{"compound": "L12 LiAl₃", "method": "PBEsol", "remark": "not checked against measurements", "electron-phonon coupling constant λ": 0.373, "transport electron-phonon coupling constant λ_tr": 0.336, "logarithmic average phonon energy ω_log [meV]": 26.3}
{"compound": "NiAs-type SnAu", "method": "PBEsol", "remark": "not checked against measurements", "electron-phonon coupling constant λ": 0.484, "transport electron-phonon coupling constant λ_tr (along a)": 0.478, "transport electron-phonon coupling constant λ_tr (along c)": 0.556, "logarithmic average phonon energy ω_log [meV]": 6.81}
{"compound": "antifluorite Rh₂P", "method": "RPBE", "remark": "not checked against measurements", "electron-phonon coupling constant λ": 0.184, "transport electron-phonon coupling constant λ_tr": 0.171, "logarithmic average phonon energy ω_log [meV]": 18.5}
{"compound": "Hf₂Si (hafnium silicide)", "space_group": "I4/mcm", "method": "PBEsol", "remark": "not checked against measurements", "electron-phonon coupling constant λ": 0.239, "transport electron-phonon coupling constant λ_tr (along a)": 0.233, "transport electron-phonon coupling constant λ_tr (along c)": 0.276, "logarithmic average phonon energy ω_log [meV]": 16.2}